Formula; Symmetry; System; Method; Electronic DOS in a window of about ±0.4 eV centered on the Fermi energy [states/eV per atom]; Energy measured from that of the Pmmm ordering with an unlike-pair fraction of 67% [meV atom⁻¹]
Ag-Pd-Sn compound Ag₅Pd₅Sn₂; Pmm2, no. 25; Pmm2 atomic arrangement with 17% mixed pairs; r²SCAN; 0.377; 18.75